Computed values

tetragonal Ir1 O6 W1 (P4/mmm), uniaxially strained by -2.4% along [001] by PET-OMat-S (machine-learned potential) → energy relative to the unstrained cell 15.72 meV/atom, uniaxial stress, positive in tension -15.20 GPa
monoclinic As3 S12 Sb1 Zr2 (Pm) by PET-MAD-S 1.6 (machine-learned potential) → volume 29 Å³/atom
orthorhombic Co1 Cu1 Si2 (Pmc2_1) by DFT (PBEsol) → volume 12 Å³/atom
InScO3 (P63/mmc) by hybrid DFT (HSE06) → calculated smallest direct gap 3.942 eV